Calculated properties

compound  case  functional  remark  reaction energy per molecule (from the uncoated surface and the gas, negative if favourable) [eV]
clean RuO₂(110) surface  ordered monolayer of the carboxylic acid C5H10O2 (R-COOH → RCOO* + H*, R = butyl, H* on a surface anion), 3.4 molecules per nm², 2 per cell  r2SCAN+rVV10 on rev-vdW-DF2 geometries  not checked against measurements; r2SCAN+rVV10's magnetism here may be an artefact; without spin, though the layer may be magnetic  -2.83